DFT results

Task: estimate the SevenNet-0 (machine-learned potential) result for Y<sub>4</sub>O<sub>4</sub>BrCl<sub>3</sub> (space group #107) (remark: doubtful: the cell and its end members may not have kept one structure).
Answer: E<sub>mix</sub> (ref. YOCl and YOBr, both P4/nmm) 8.381 meV atom⁻¹

Q: What does DFT (PBEsol) give for a neutral N-on-C antisite defect (NC) in In<sub>4</sub>CN<sub>3</sub> (space group #221) (32-atom cell, chemical potentials of the pure elements)?
A: The defect formation enthalpy ΔH<sub>f</sub> is -2.71 eV.

Q: What does DFT (PBE) give for a neutral As vacancy in GaInAsSb (space group R3m) (28-atom cell) (remark: doubtful)?
A: The net spin magnetization integrated over the cell is 0.135 μB and the highest spin magnetic moment among all atomic sites is 0.013 μB.

Task: estimate the r2SCAN meta-GGA result for the (010) surface of Ge<sub>2</sub>Sc<sub>2</sub>SeTe<sub>4</sub> (space group #8) (11.5 Å thick film).
Answer: conduction band minimum below the vacuum level 3.78 eV

Task: estimate the HSE06+D3(BJ) result for the (110) surface of zinc blende CdO (10.8 Å thick film).
Answer: conduction band minimum below the vacuum level 5.04 eV

Q: What does HSE06@PBE give for the (100) surface of o-HfO<sub>2</sub> (space group #29) (5.2 Å thick film)?
A: The calculated bandgap energy is 5.91 eV.
Experimentally, bulk HfO2 (phase not stated) has a band gap of 5.8 eV (approximate value).

Task: estimate the DFT (PBEsol) result for GaAl<sub>2</sub>P<sub>3</sub> (space group #156).
Answer: calculated bandgap energy 1.43 eV

Task: estimate the r2SCAN meta-GGA result for the (010) surface of MoGeO<sub>4</sub> (space group #65) (13.4 Å thick film) (remark: not the ground state).
Answer: WF 5.37 eV

Q: What does DFT (PBE) give for MgZnO<sub>2</sub> (space group #65) (+1.6% (001) epitaxial strain, {001} in tetragonal indexing)?
A: The a-axis length is 7.994 Å, the lattice constant b is 8.017 Å and the unit-cell edge length c is 3.253 Å.

Q: What does rev-vdW-DF2 give for a sheet of In2Sb6Se6TeS5 (remark: doubtful)?
A: The conduction band minimum below the vacuum level is 4.59 eV.

Task: estimate the WC result for the (010) surface of YScO<sub>3</sub> (space group #11) (5.6 Å thick film).
Answer: calculated lowest direct band-gap energy E<sub>dir</sub> 3.627 eV

Q: What does DFT (PBE) give for the (001) surface of Co (space group #227) (4.3 Å thick film)?
A: The surface energy σ is 2.44 J m-2.
Experiment gives Co (phase not stated) a mean surface energy of 1.95 J/m² (at melting point).